Formula & Space group & System & Method & Remark & Density of states within about 0.4 eV of the Fermi level [states/eV per atom] \\
\hline
SnBiAu$_{2}$ & P$\bar{6}$m2 & - & r2SCAN meta-GGA & - & 0.402 \\
AlInScAs$_{3}$ & P3m1 & C dopant on an As site (next to 3 In and 3 Sc), x_C = 16.7% & r2SCAN meta-GGA & - & 0.304 \\
In$_{7}$Pt$_{3}$ & Im$\bar{3}$m & - & DFT (PBEsol) & doubtful & 0.278 \\
WTaS$_{2}$Se$_{2}$ & P3m1 & Sb dopant on a Se site (next to 3 Ta), x_Sb = 25% & DFT-LDA & - & 0.307 \\